DFT results

Formula, Symmetry, System, Theory, Remark, Result
Hf1 O2, Pca2_1, "nitrogen substituting for oxygen, O site, CN = 3 (Hf), d_avg = 2.10 Å, M = 1 μB (q = +4), 0 μB (q = +3)", r2SCAN meta-GGA, it has rearranged away from the named sites; one charge is never the lowest (negative U); such energies were too low in their lab check, vertical emission energy if radiative (electron capture at charge +4) 3.42 eV; vertical photoionization energy (hole release from charge +4) 1.52 eV
(0001)-oriented β-Si3N4 with a mixed surface termination of F (6.0 per nm²) and NH (6.0 per nm²), -, "ligand transfer F* + GeCl4 → Cl* + GeFCl3, which hands Cl to a top Si atom (originally bonded to 3 N and 1 F), periodic surface cell, 1.50 nm² in area", transition-state theory on rev-vdW-DF2//r2SCAN+rVV10, r2SCAN+rVV10 missed its lab check on barriers, "log10 of the rate of crossing the barrier in s⁻¹ (from the gas at 1 Torr, per free site, 150 °C) -24.3; log10 of the rate of crossing the barrier in s⁻¹ (from the gas at 1 Torr, per free site, 250 °C) -19.5; log10 of the rate of crossing the barrier in s⁻¹ (from the gas at 1 Torr, per free site, 350 °C) -16.2; log10 of the rate constant of crossing the barrier in s⁻¹ (from the adsorbed state, 150 °C) -16.5; log10 of the rate constant of crossing the barrier in s⁻¹ (from the adsorbed state, 250 °C) -11.1; log10 of the rate constant of crossing the barrier in s⁻¹ (from the adsorbed state, 350 °C) -7.4"
amorphous In-Ga-Zn oxide (In:Ga:Zn = 1:3:6), -, "O atom (bonded to 2 Ga and 1 Zn; 2.42 Å from the defect) at interstitial H (charge -1; as H on metal; nearest metals Ga at 1.6 Å, Ga at 2.0 Å, Ga at 2.9 Å, In at 3.0 Å and Zn at 3.3 Å)", r2SCAN meta-GGA, "not checked against measurements; a learned potential made the glass; usually not the lowest form at this charge; without the cell's charged background, about 0.2 eV higher per unit of positive charge; with the core hole its sign may differ", initial-state O 1s binding-energy shift (relative to its element's mean in the defect-free film) 0.05 eV; initial-state O 1s binding-energy shift (relative to the same atom without the defect) -0.02 eV
"Ta-substituted 2H-MoTe2 (P63/mmc, 2% of Mo replaced, N_Ta = 2.6×10²⁰ cm⁻³)", -, "bulk layered material, ordered neutral dopants, lattice constants fixed at pristine r2SCAN+rVV10 values, SOC neglected", LAK on r2SCAN+rVV10 geometries, the same calculation in HSE06 missed its lab check, theoretical change in the band gap (undoped host with as many holes in jellium) 0.000 eV
reaction of adsorbed AlF with adsorbed H to form adsorbed Al and adsorbed HF on Al-terminated NiAl(100), -, -, RPBE//rev-vdW-DF2, "freeing the products takes more than this barrier; a much lower path may exist; probably too high; only an estimate, as no saddle converged; a reactant or product has no intact minimum", activation barrier from the separately adsorbed reactants 2.37 eV
excess carbon atom in a-Ti42Si8N50, -, "single cell, highest saddle of the easiest percolating path, neighbours N 1.33, Ti 2.09, Ti 2.15, Ti 2.22 Å, no ZPE", r2SCAN meta-GGA, "not checked against measurements; a most stable site has a host atom moved to another place, and a lower one may have been missed; for H in metallic glasses such barriers are mostly above the measured ones; a learned potential made the glass", activation energy of diffusion 3.30 eV
aqueous species Cu(C6H5O3)(H2O)4⁺, -, "octahedral, doublet, ligand bound by 1 carbonyl O and 1 phenolic O; ligand, in any protonation state: maltolate", B3LYP-D4/C-PCM with 12 explicit outer waters, -, mean bond length from Cu to the ligand's phenolic O 1.972 Å; mean bond length from Cu to the ligand's carbonyl O 2.019 Å; mean bond length from Cu to water 2.250 Å; number of hydrogen bonds donated to the outer waters 8; number of hydrogen bonds accepted from the outer waters 5
shorted capacitor of monoclinic (P21/c) Hf0.5Zr0.5O2 (001) between RuAl(110) electrodes, -, "8 cation planes thick, ordered alloy, clamped to the polar phase's lattice, twofold axis a along the polar phase's long axis, CsCl-type RuAl strained to fit the film, abrupt single-domain model", TASK on r2SCAN+rVV10 geometries, not checked against measurements, out-of-plane electric field in the film (magnitude) 0.0 MV/cm
a single Ag adatom on Cu(110) under 1.5% of biaxial compression, -, -, RPBE, the same calculation in r2SCAN+rVV10 missed its lab check on metal adatoms, adsorption energy from the free atom (negative if bound) -2.051 eV
amorphous InGaZnO4 of low density (4.75 g/cm³), -, "O atom (bonded to 2 In and 1 Ga; 3.39 Å from the defect) at an O vacancy (charge 0; the missing O was bonded to 2 In and 1 Ga; nearest metals Ga at 1.4 Å, In at 2.0 Å, In at 2.0 Å, Ga at 3.1 Å and Zn at 3.1 Å)", HSE06 on r2SCAN geometries, such values missed their lab check; a learned potential made the glass, quadrupole coupling C_Q of ¹⁷O 4.53 MHz
O vacancy near the interface of SiO2 on Si3N4 (model 2), -, "2.2 Å deep in the a-SiO2 layer measured from interface 1, bonded to 2 Si", HSE06 hybrid DFT, one site in one model; one charge is only metastable; this method missed its lab check, transition level above valence band of amorphous Si3N4 (+1/0) -0.08 eV; transition level below conduction band of amorphous Si3N4 (+1/0) 4.52 eV; transition level above valence band of amorphous SiO2 (+1/0) 2.64 eV; transition level below conduction band of amorphous SiO2 (+1/0) 4.83 eV
•Si≡Si_2Ge defect in the near-interface region of nitrided SiO2 on Si-lattice-matched strained Si0.75Ge0.25(110), -, "0.9 Å into the Si0.75Ge0.25 from interface 2, total charge 0, reaction: Si• + H2 → Si-H + H", HSE06 hybrid DFT, one path at one site in one model; this method missed its lab check, reaction energy from separated reactants to separated products 1.10 eV